Computed values

According to HSE06 on r2SCAN geometries, a Zn atom (bonded to 4 O; 2.14 Å from the defect) at an O vacancy (charge +2; the missing O was bonded to 2 Ga and 2 Zn; nearest metals Zn at 2.1 Å, Ga at 2.3 Å, Ga at 2.4 Å, Zn at 2.4 Å and Ga at 2.9 Å) in low-density non-crystalline InGaZnO4 (mass density 5.53 g/cm³) (remark: such values missed their lab check; a learned potential made the glass) has a quadrupole coupling C_Q of ⁶⁷Zn of -18.2 MHz.